With DFT-PBEsol, we obtain for B20 NiSi in P213 a density of states within about 0.2 eV of the Fermi energy of 0.348 states/eV per atom.
Calculations on CsCl-type LaMg with DFT-PBEsol yield a density of states within about 0.2 eV of the Fermi energy of 1.006 states/eV per atom and an avg. Fermi velocity vF of 3.755 10⁵ m/s.
Calculations on V4MoN5 in R-3m with DFT-r2SCAN (remark: doubtful) yield a density of states within about 0.2 eV of the Fermi energy of 0.822 states/eV per atom.
With DFT-PBEsol, we obtain for AsBaMnP in I4/mmm (remark: doubtful) a density of states within about 0.2 eV of the Fermi energy of 0.384 states/eV per atom.
Calculations on W2CoGa in Fm-3m with DFT-r2SCAN yield a density of states within about 0.2 eV of the Fermi energy of 0.951 states/eV per atom, an avg. Fermi velocity vF of 3.813 10⁵ m/s, an electron spin polarization in an energy window around EF of -15.54 % and a largest single-site spin moment (m_max) of 1.795 μ_B.
With DFT-PBEsol, we obtain for H2NbSc in Pmmm (biaxially strained by +3.6% in the (100) plane) a density of states within about 0.2 eV of the Fermi energy of 0.472 states/eV per atom.
With r²SCAN+rVV10, we obtain for FeNiPtTi in Pmmm (remark: doubtful) a density of states within about 0.2 eV of the Fermi energy of 0.377 states/eV per atom, an avg. Fermi velocity vF of 3.710 10⁵ m/s, an electron spin polarization in an energy window around EF of -76.33 % and a largest single-site spin moment (m_max) of 2.605 μ_B.
Calculations on BaNb2O6Sr in P4/mmm with DFT-r2SCAN yield a density of states within about 0.2 eV of the Fermi energy of 0.248 states/eV per atom.
Calculations on MoReSe4 in P-6m2 (same cell size and shape as MoReS4) with rev-vdW-DF2 yield a density of states within about 0.2 eV of the Fermi energy of 0.461 states/eV per atom.
With SCAN, we obtain for CoFeN2 in P-4m2 (biaxially strained by +1.6% in the (001) plane) a density of states within about 0.2 eV of the Fermi energy of 0.632 states/eV per atom and an avg. Fermi velocity vF of 3.235 10⁵ m/s.
With LAK, we obtain for AgAu2InSn4 in P2/m (same cell size and shape as Au2CuInSn4) a density of states within about 0.2 eV of the Fermi energy of 0.389 states/eV per atom.
With DFT-r2SCAN, we obtain for beta-CoGa a density of states within about 0.2 eV of the Fermi energy of 0.536 states/eV per atom and an avg. Fermi velocity vF of 2.630 10⁵ m/s.
Calculations on S3SeWZr in P3m1 with DFT-PBE yield a density of states within about 0.2 eV of the Fermi energy of 0.284 states/eV per atom.
Calculations on AlMo3Nb3Pt in Pmm2 (uniaxial [100] strain of -3%, laterally clamped) with PW91 yield a density of states within about 0.2 eV of the Fermi energy of 1.082 states/eV per atom.
Calculations on WC-type NNb (biaxially strained by +0.5% in the (0001) plane) with DFT-PBE yield a density of states within about 0.2 eV of the Fermi energy of 0.117 states/eV per atom, an energy relative to the unstrained structure of 1.127 meV atom⁻¹ and an average in-plane stress (tensile positive) of 3.553 GPa.
Calculations on Ag4Au in Ccce (same cell size and shape as AuSn4) with DFT-r2SCAN (remark: doubtful: a control may not isolate what it is meant to, or may not be quite as described) yield a density of states within about 0.2 eV of the Fermi energy of 0.321 states/eV per atom.